First-principles data

Formula & Space group & System & Method & Remark & Result \\
\hline
pseudomorphic Si₀.₅Ge₀.₅ layer on the Si(001) substrate & - & Si vacancy (charge -1; spin moment 1 μB; 3.5 Å into the Si0.5Ge0.5 from the interface; nearest its centre are Si at 2.0 Å, Ge at 2.0 Å and Ge at 2.1 Å) in a stack & PBEsol on HSE06 geometries & atoms' shifts narrowly missed their lab check; one small model of the interface & initial-state shift in the 2p binding energy of one germanium atom caused by the defect centered 3.7 Å away -0.19 eV; initial-state shift in the 2p binding energy of one silicon atom caused by the defect centered 3.7 Å away -0.14 eV; defect-induced Ge 2p core-level binding energy shift (initial-state approximation, single atom at 3.8 Å from the defect centre, lower-valued of 2 groups there) -0.31 eV; defect-induced chemical shift of the germanium 2p binding energy (initial state, one atom, higher-valued of 2 environments at 3.8 Å from the defect centre) -0.22 eV; defect-induced Si 2p core-level binding energy shift (initial-state approximation, mean of 2 atoms at 3.9 Å from the defect centre, lower-valued of 2 groups there) -0.34 eV; initial-state ΔBE(Si 2p) due to the defect (avg. of 2 atoms, higher ΔBE of 2 site types 3.9 Å from defect center) -0.28 eV \\
W(110) loaded with 14.2 O per nm², starting from the bare surface & - & one impact of a neutral 15 eV Ar atom, incident along the normal, on a line that passes 1.43 Å from O 1.2 Å above the top and 1.75 Å from O 1.2 Å above the top, slab at 0 K, at the moment of the greatest force on the projectile & r²SCAN & not checked against measurements; one trajectory, not a mean & E_pot − E_pot(slab at rest, projectile at ∞) 11.65 eV \\
amorphous Ga2O3 & - & Ga atom (bonded to 5 O; 2.64 Å from the defect) (the higher in shift of 2 such) at an O vacancy holding two H (charge +2; as one H on metal and a hydroxyl; the missing O was bonded to 3 Ga; nearest metals Ga at 1.7 Å, Ga at 2.1 Å, Ga at 2.9 Å, Ga at 3.3 Å and Ga at 3.4 Å) & r²SCAN & not checked against measurements; a learned potential made the glass; without the cell's charged background, about 0.2 eV higher per unit of positive charge; with the core hole its sign may differ & Ga 1s binding energy shift in the initial-state approximation, relative to the Ga mean in the pristine film 0.70 eV; initial-state Ga 1s core-level binding energy shift relative to the same atom in the defect-free structure 0.27 eV \\
zinc-blende CdTe & F-43m & Na on Cd's site next to interstitial H, charge 0, C3v symmetry, local vibrational mode: the 2nd highest of 4, a bend or wag of H across its bond to Te, 2-fold degenerate & r²SCAN & - & mode kinetic energy fraction on the defect H 0.98 \\
cubic Al₃Sc & Pm-3m, no. 221 & Ag randomly substituted for Al, mean over directions with stationary atoms, defect-to-lattice-site ratio 2.9:100, or 4% of the aluminum positions & r²SCAN + Kubo-Greenwood on PBEsol geometries & - & residual resistivity ρ0 15.1 μΩ cm; specific residual resistivity of the defects ρ0/c 5.2 μΩ cm per % of sites \\
interstitial H near the interface of nitrided SiO2 on Si0.75Ge0.25(110) strained to Si & - & 0.5 Å into the amorphous SiO2 from interface 1, bonded to 1 N at charge +1, bonded to 1 Si at charge -1, Fermi level at the VBM of Si0.75Ge0.25, against H2 molecules & HISS & one site in one model; not checked against measurements & formation energy for a defect charge of +1 -0.32 eV; formation energy for a defect charge of -1 2.19 eV \\
hydroxylated wurtzite ZnO(10-10) with 3.0 singly coordinated (terminal) OH, 3.0 bridging OH and 3.0 H₂O per nm² & - & reaction O-H* + Ti(OiPr)4 → O-Ti(OiPr)3* + iPrOH (first ligand exchange), 1.34 nm² simulation cell & r²SCAN+rVV10 & crowded by its periodic images & difference in zero-point energy between the transition state and the adsorbed state -0.08 eV; ΔE_ZPE of the TS with respect to the separated reactants -0.06 eV \\
gas-phase ligand exchange Mo(N(CH3)2)4 + AlCl3 → Mo(N(CH3)2)3Cl + Al(N(CH3)2)Cl2 & - & - & ωB97X-D3(BJ) & - & newly formed Mo–Cl bond distance in product 1 2.31 Å; MBO(Mo–Cl) for the new bond in the first product 0.95; Hirshfeld charge of Mo in the first product 0.60 e; Al-N distance (new bond, second product) 1.75 Å; Mayer bond order (MBO) of the newly formed Al–N bond in the second product 1.25; Hirshfeld charge on Al in the second product 0.55 e \\
amorphous In-Ga-Zn-O (In:Ga:Zn = 2:3:1) & - & O atom (neighbours Ga at 1.84 Å (which has 4 O), In at 2.02 Å (4 O), In at 2.08 Å (5 O); 2.44 Å from the defect) at an O vacancy holding one H (charge +1; as H on metal; the missing O was bonded to 3 In and 1 Ga; nearest metals In at 2.3 Å, In at 2.4 Å, Ga at 2.4 Å, In at 2.5 Å and Ga at 2.8 Å) & HSE06 ΔSCF on r²SCAN geometries & not checked against measurements; a learned potential made the glass; without the cell's charged background, about 0.2 eV higher per unit of positive charge & O 1s chemical shift in binding energy, referenced to the average of all O sites in the defect-free film 0.55 eV \\
octafluorocyclobutane adsorbed on amorphous Al2O3 with 7.2 F per nm² & - & not dissociated, surface concentration 0.90E14 cm-2 & r²SCAN+rVV10 & one small patch, and a learned potential made the glass; the surface is metastable, as it has a lower form & Bader charge on the adsorbate (net, positive for electron loss) -0.02 e; VL shift upon adsorption -0.51 eV \\
regular O atom near the interface of SiO2 on the polar faces of 4H-SiC & - & 0.9 Å into the amorphous SiO2 from interface 1, the Si face, (0001), of 4H-SiC against SiO2, total charge +1, reaction: H in a bond of the channel → H on the interface's O & HISS + transition-state theory with a kT/h prefactor & one path at one site in one model; the reactants have a lower arrangement; not checked against measurements & log10(kf/s⁻¹) with zero-point energy correction at 125 °C 6.6; log10(kf/s⁻¹) with zero-point energy correction at 400 °C 9.4 \\
interstitial O near the interface of amorphous Al2O3 on amorphous InGaZnO4 & - & 6.0 Å into the amorphous InGaZnO4 from interface 2, bonded to 2 O at charge +2, bonded to 1 Ga + 3 In + 1 Zn at charge -2 & HSE06 & one site in one model; includes a wider rearrangement of the stack; the defect moves or rebonds away from this site; not converged with the cell's size; this method missed its lab check & Fermi level above the amorphous InGaZnO₄ VBM at which charge states +2 and 0 have equal formation energy 1.20 eV; energy from the +2/0 transition level up to the amorphous InGaZnO₄ CBM 1.42 eV; Fermi level above the amorphous Al₂O₃ VBM at which charge states +2 and 0 have equal formation energy 1.13 eV; energy from the +2/0 transition level up to the amorphous Al₂O₃ CBM 4.31 eV \\
the reaction MoF5* → MoF4* + F* on Mo(110) precovered with 10.7 NH per nm² & - & 1.12 nm² cell & harmonic transition-state theory on rev-vdW-DF2 & this method missed its lab check on clean surfaces' barriers; the layer rearranges into a higher form than its reference, and a lower one may exist; an adsorbed state may be short-lived; it may split as it lands; the barrier may be too high, as the path starts above the reactants' lowest state; the saddle has no imaginary mode on a rigid slab; may be too fast, as any rise to the separated fragments isn't counted & log10 of the forward rate coefficient in s⁻¹ at 200 °C 6.5; log10 of the forward rate coefficient in s⁻¹ at 300 °C 7.6; log10 of the forward rate coefficient in s⁻¹ at 400 °C 8.4 \\
HfZrO4 & Pc & Si on Hf's site, net spin 1 μB at charge -1 and 0 μB at charge -2 & HISS & the host also self-traps holes; such values missed their lab check & full width at half maximum of the emission band at 0 K for hole capture at charge -2 0.65 eV \\
a-InGaO (In:Ga = 3:1) & - & O atom (bonded to 2 In and 1 Ga; 3.58 Å from the defect) at interstitial H (charge -1; as H on metal; nearest metals In at 1.8 Å, In at 2.0 Å, Ga at 2.9 Å, In at 3.1 Å and In at 3.3 Å) & r²SCAN & not checked against measurements; a learned potential made the glass; usually not the lowest form at this charge; without the cell's charged background, about 0.2 eV higher per unit of positive charge; with the core hole its sign may differ & O 1s binding energy shift in the initial-state approximation, relative to the O mean in the pristine film -0.34 eV; initial-state O 1s core-level binding energy shift relative to the same atom in the defect-free structure -0.01 eV \\
initially clean bixbyite In₂O₃(111) with 6.8 adsorbed H atoms per nm² & - & removal of one surface atom as H2O(g), in-plane supercell area: 1.78 nm2 & RPBE//r²SCAN+rVV10 & not checked against measurements; a rebuilt layer, which a real surface needn't reach; an upper bound; electrons probably enter the slab's conduction band, so it's sensitive to the cell and method & lowest-energy removal cost among the sites examined, any ligands taken off the surface 0.59 eV \\